## hexagonal IrAl3 (P63/mmc)
vdW-DF3-opt1 results
density of states within about 0.4 eV of the Fermi energy: 0.227 states/eV per atom

## cubic Fe11Si5 (Pm-3m), gold atom occupying a silicon lattice site (site 2 of 3), 1 in 10
r²SCAN+rVV10 results
density of states within about 0.4 eV of the Fermi energy: 0.700 states/eV per atom
max. atomic spin moment m_s: 2.764 μB

## 4Hc-TaSe2 (P63mc)
HSE06 results
density of states within about 0.4 eV of the Fermi energy: 0.547 states/eV per atom

## Mn5Si3-type Zr5Si3
HSE06 results
density of states within about 0.4 eV of the Fermi energy: 0.376 states/eV per atom

## filled skutterudite NdRu4Sb12, palladium atom occupying a ruthenium lattice site, 12.5% Pd
PBEsol+SOC results
density of states within about 0.4 eV of the Fermi energy: 0.507 states/eV per atom
total spin moment per cell: 6.115 μB
max. atomic spin moment m_s: 3.124 μB
largest absolute orbital contribution to an atom's magnetic moment: 1.964 μB

## Mg4Co (I4/m), neutral Mg interstitial, 60-atom cell
r²SCAN+rVV10 results
density of states within about 0.4 eV of the Fermi energy: 0.443 states/eV per atom
spin polarization around the Fermi energy: -28.87 %
total spin moment per cell: 12.19 μB
max. atomic spin moment m_s: 1.575 μB

## Ta2Si (I4/mcm), Rh substituting for Si, 1 in 8
MVS results
density of states within about 0.4 eV of the Fermi energy: 0.506 states/eV per atom

## ZrPtSe2Te2 (P3m1), Sb substituting for Se (next to 3 Zr), 1 in 8
mBEEF results
density of states within about 0.4 eV of the Fermi energy: 0.208 states/eV per atom

## hexagonal niobium(IV) selenide (P63/mmc), manganese atom occupying a niobium lattice site (site 2 of 2), 1 in 12
rev-vdW-DF2 results
density of states within about 0.4 eV of the Fermi energy: 0.538 states/eV per atom
spin polarization around the Fermi energy: -10.75 %
total spin moment per cell: 0.750 μB
max. atomic spin moment m_s: 1.360 μB

## trigonal Ru7Rh2Ni (P3m1), platinum atom occupying a rhodium lattice site (next to 6 Rh and 6 Ru), 25% Pt
TM results
density of states within about 0.4 eV of the Fermi energy: 1.047 states/eV per atom

## BaCa2Au2 (Cmc21), neutral Au vacancy (7-fold site), 30-atom cell
BEEF-vdW results
density of states within about 0.4 eV of the Fermi energy: 0.752 states/eV per atom

## MoIrCo2 (P4/mmm), neutral Co vacancy, 32-atom cell
r²SCAN results
remark: doubtful
density of states within about 0.4 eV of the Fermi energy: 0.803 states/eV per atom
spin polarization around the Fermi energy: -0.13 %
total spin moment per cell: 8.421 μB
max. atomic spin moment m_s: 1.333 μB

## monoclinic Ti2Mo4Si5 (C2/c)
HSE06 results
density of states within about 0.4 eV of the Fermi energy: 0.418 states/eV per atom

## tetragonal ZrTa3C4 (I4/mmm), neutral carbon-site vacancy (next to 4 Ta and 2 Zr), 32-atom cell
HSE06 results
density of states within about 0.4 eV of the Fermi energy: 0.257 states/eV per atom

## Ti3Ru2Fe (P4/mmm)
HSE06 results
remark: doubtful: the average over energy may be far from the value at the Fermi level itself, and can even change the other way
density of states within about 0.4 eV of the Fermi energy: 0.155 states/eV per atom

## rhombohedral Ti4W4C5 (R3m), hafnium atom occupying a titanium lattice site (3-fold site), 1 in 8
r²SCAN results
density of states within about 0.4 eV of the Fermi energy: 0.440 states/eV per atom

## Nb8N (P42/mnm)
AM05 results
density of states within about 0.4 eV of the Fermi energy: 0.900 states/eV per atom

## orthorhombic SrZrCu10 (Pmmm), neutral copper-site vacancy (site 2 of 5), 24-atom cell
PBEsol results
density of states within about 0.4 eV of the Fermi energy: 0.551 states/eV per atom

## tetragonal Pt3Al (I4/mcm), niobium atom occupying an aluminum lattice site, 12.5% Nb
N12 results
density of states within about 0.4 eV of the Fermi energy: 0.498 states/eV per atom

## tetragonal Mg3VRh4 (P4/mmm), neutral magnesium-site vacancy (8-fold site), 32-atom cell
r²SCAN results
density of states within about 0.4 eV of the Fermi energy: 0.739 states/eV per atom
spin polarization around the Fermi energy: 23.51 %
total spin moment per cell: 2.166 μB
max. atomic spin moment m_s: 0.614 μB

## orthorhombic Hf5ZrFeAs2 (Amm2)
PBEsol results
density of states within about 0.4 eV of the Fermi energy: 0.795 states/eV per atom
isotropic shear modulus μ (Hill approximation): 79.86 GPa
VRH Young's modulus: 202.4 GPa
maximum zone-centre phonon frequency ω_max of the modelled cell: 226.7 1/cm
enthalpy of mixing ΔH_mix from the P-62m end members Zr6FeAs2 and Hf6FeAs2: 12.84 meV atom⁻¹
VRH Poisson's ratio: 0.268

## hexagonal CoNi7 (P-6m2)
HSE06 results
remark: doubtful: the run may have ended in a false, metastable or unconverged electronic or spin state
density of states within about 0.4 eV of the Fermi energy: 0.524 states/eV per atom
spin polarization around the Fermi energy: -63.83 %
max. atomic spin moment m_s: 2.310 μB

## trigonal Hf3Co2Zn3 (P31m), iron atom occupying a cobalt lattice site, 1 in 6
r²SCAN+rVV10 results
density of states within about 0.4 eV of the Fermi energy: 0.646 states/eV per atom

## hexagonal vanadium diboride, ruthenium atom occupying a vanadium lattice site, 1 in 8
PBEsol results
density of states within about 0.4 eV of the Fermi energy: 0.460 states/eV per atom